Simulation summary

With r2SCAN, we obtain for KLiZn3O4 (Cm) a static dielectric constant ε$_0$ of 10.
With PET-OMAD-S (machine-learned potential), we obtain for V5Mo2 (I4/mmm) (at 2.5 GPa) a volume of 13 Å3/atom.
With r2SCAN, we obtain for MnP-type PtGe (Pnma) (+3% biaxial strain in the (001) plane, other dimensions held) (remark: without LO-TO splitting) a highest phonon wavenumber at q = 0 (without LO–TO splitting) of 235 1/cm.
Calculations on vulcanite CuTe (Pmmn) (+3% biaxial strain in the (001) plane) with rVV10 yield a lowest optical phonon frequency at Γ (imaginary shown as negative) of 67.78 1/cm.
Calculations on Cu$_2$GaBSe$_4$ (I$\bar{4}$) with r2SCAN yield a Voigt–Reuss–Hill shear modulus of 40.10 GPa, an isotropic Young's modulus in the Voigt–Reuss–Hill (VRH) scheme of 103.2 GPa, a maximum zone-centre vibrational frequency of the computational cell of 533.7 1/cm, a ΔE$_{mix}$ vs. I$\bar{4}$2d CuGaSe$_2$ and I$\bar{4}$2d CuBSe$_2$ of 10.15 meV/atom, an isotropic Poisson ratio (VRH) of 0.287 and a longitudinal sound velocity v$_l$ (polycrystalline) of 4.884 km/s.
With HSE06, we obtain for orthorhombic NiGe (Pnma) (+3% uniaxial strain along [010]) a calculated energy band gap of 0.0 eV.
With PET-OMat-S (machine-learned potential), we obtain for Rb$_2$CaThO$_4$ (P2/m) (+3.6% biaxial (010) strain at constant perpendicular cell length) a strain energy E$_s$ of 20.05 meV/atom and an average in-plane stress (tensile positive) of 4.328 GPa.
With SOGGA, we obtain for TaW3Nb2 (Cmm2) a heat of formation of 0.0 eV per atom.
With HSE06+D3(BJ), we obtain for AlClI$_2$ (P1) a heat of formation of -1.3 eV per atom.
With LDA, we obtain for W2CuPt (P4/mmm) a heat of formation of 0.1 eV per atom.
With SCAN, we obtain for SrCaAu$_2$ (Amm2) (remark: doubtful: it includes the strain energy of another functional's geometry) a heat of formation of -1.0 eV per atom.
Calculations on HfTiGe$_4$ (Amm2) ((001) in-plane biaxial strain of +1.2%) with HSE06 yield a D(E) averaged from about 0.2 eV below to about 0.2 eV above E$_F$ of 0.243 states/eV per atom, a strain energy E$_s$ of 3.830 meV/atom and an average in-plane stress (tensile positive) of 2.929 GPa.
With PET-MAD-S 1.6 (machine-learned potential), we obtain for LiSrAs (P4/nmm) a second-order elastic constant C$_{44}$ of 28.67 GPa, an isotropic Poisson ratio (VRH) of 0.225, a longitudinal sound velocity v$_l$ (polycrystalline) of 4.413 km/s, an aggregate shear-wave velocity V$_S$ of 2.630 km/s and a Debye temperature Θ$_D$ from the average sound velocity of 302.8 K.
With r2SCAN, we obtain for K$_2$SrSnS$_4$ (I$\bar{4}$2m) ((001) in-plane biaxial strain of -4.5%) an a-axis length of 7.354 Å, a c-axis lattice parameter of 7.419 Å, a density of 3.417 g/cm^3, a ⟨d$_{NN}$⟩ of 2.645 Å, a minimum first-shell coordination distance d$_{min}$ of K of 3.058 Å and a maximum first-shell bond length around potassium of 3.710 Å.
With r2SCAN+rVV10, we obtain for HfSeTe (P3m1) (+3.6% [11$\bar{2}$0] uniaxial strain) a D(E) averaged from about 0.2 eV below to about 0.2 eV above E$_F$ of 0.164 states/eV per atom.
Calculations on SrScGa (P4/nmm) with PET-OMAD-S (machine-learned potential) yield a Voigt–Reuss–Hill shear modulus of 19.74 GPa, an isotropic Young's modulus in the Voigt–Reuss–Hill (VRH) scheme of 50.38 GPa, a second-order elastic constant C$_{11}$ of 74.94 GPa, a second-order elastic constant C$_{12}$ of 9.35 GPa, a second-order elastic constant C$_{13}$ of 28.07 GPa and a second-order elastic constant C$_{33}$ of 56.93 GPa.
With PET-MAD-S 1.6 (machine-learned potential), we obtain for Tl$_2$SnPbTe$_3$ (Cm) a volume of 37 Å3/atom.
With MACE-MPA-0 (machine-learned potential), we obtain for Ni5Pb (R32) a bulk modulus of 153 GPa.
Calculations on Ni2CuIn (P4/mmm) with PBEsol yield a directionally averaged resistivity–mean free path product of 15.65 10⁻¹⁶ Ω m², a resistivity–mean free path product in the basal plane of 20.01 10⁻¹⁶ Ω m², a ρ × λ parallel to the c axis of 10.90 10⁻¹⁶ Ω m², an isotropic Poisson ratio (VRH) of 0.312, a longitudinal sound velocity v$_l$ (polycrystalline) of 5.206 km/s and an aggregate shear-wave velocity V$_S$ of 2.721 km/s.
With HSE06, we obtain for GaAl$_4$PSb$_4$ (R3m) (+3% biaxial (0001) strain at constant perpendicular cell length) a calculated energy band gap of 0.6 eV.
With r2SCAN, we obtain for BaAu$_2$SiTe$_3$Se (P1) (-1.6% [100] uniaxial strain) a lowest optical phonon frequency at Γ (imaginary shown as negative) of 21.81 1/cm.
With r2SCAN, we obtain for LaRuBN (P4/nmm) a D(E) averaged from about 0.2 eV below to about 0.2 eV above E$_F$ of 0.418 states/eV per atom.
Calculations on YAg$_2$Si$_2$ (I4/mmm) with PBEsol yield a resistivity–mean free path product in the basal plane of 21.12 10⁻¹⁶ Ω m², a ρ × λ parallel to the c axis of 21.32 10⁻¹⁶ Ω m², an isotropic Poisson ratio (VRH) of 0.274, a longitudinal sound velocity v$_l$ (polycrystalline) of 5.376 km/s, an aggregate shear-wave velocity V$_S$ of 2.999 km/s and a Debye temperature Θ$_D$ from the average sound velocity of 380.3 K.
With PBEsol+DMFT, we obtain for RuB$_2$ (Pmmn) ([001]–[100] shear strain: +0.75%) a maximum long-time d-shell magnetic moment in the paramagnetic phase of 0.043 Bohr magnetons, an instantaneous d-shell moment (maximum over sites) of 1.503 Bohr magnetons and a quasiparticle mass enhancement 1/Z of 1.073.
With AM05, we obtain for CdZnS$_2$ (R3m) (-2.4% [0001] uniaxial strain, lateral dimensions fixed) a strain energy E$_s$ of 5.048 meV/atom and an applied uniaxial stress (σ > 0 for tension) of -3.060 GPa.
Calculations on Hf2TiN2 (C2/m) with SevenNet-0 (machine-learned potential) yield a volume of 13 Å3/atom.
Calculations on Ta2WN3 (P-62c) with PBEsol yield a second-order elastic constant C$_{33}$ of 635.0 GPa, a second-order elastic constant C$_{44}$ of 161.5 GPa, an isotropic Poisson ratio (VRH) of 0.315, a longitudinal sound velocity v$_l$ (polycrystalline) of 5.952 km/s, an aggregate shear-wave velocity V$_S$ of 3.093 km/s and a Debye temperature Θ$_D$ from the average sound velocity of 462.8 K.
Calculations on BaAu$_2$SnTe$_4$ (I222) with r2SCAN yield a density of 6.760 g/cm^3, a ⟨d$_{NN}$⟩ of 2.763 Å, an a-axis length of 7.384 Å, a length of lattice vector b of 8.647 Å, a c-axis lattice parameter of 8.928 Å and an average of the 4 shortest interatomic distances from the Sn site of 2.786 Å.
Calculations on SrPtF (R-3m) with PBEsol yield a lowest optical phonon frequency at Γ (imaginary shown as negative) of 67.16 1/cm.
Calculations on InAl$_2$P$_3$ (Pmn2$_1$) with PET-OMAD-S (machine-learned potential) yield a Voigt–Reuss–Hill shear modulus of 37.42 GPa, an isotropic Young's modulus in the Voigt–Reuss–Hill (VRH) scheme of 96.50 GPa, an isotropic Poisson ratio (VRH) of 0.289, an estimated Vickers hardness (empirical correlation) of 5.651 GPa, a longitudinal sound velocity v$_l$ (polycrystalline) of 6.187 km/s and an aggregate shear-wave velocity V$_S$ of 3.369 km/s.
With HSE06, we obtain for WAgGa$_2$ (P4/mmm) (remark: doubtful) a Fermi velocity averaged over the Fermi surface of 7.472 10⁵ m/s.
With r2SCAN, we obtain for Cs$_2$Al$_2$Sb$_2$S (C2/m) a lowest optical phonon frequency at Γ (imaginary shown as negative) of 47.14 1/cm, an average high-frequency dielectric constant of 6.252 and a directionally averaged long-wavelength refractive index of 2.500.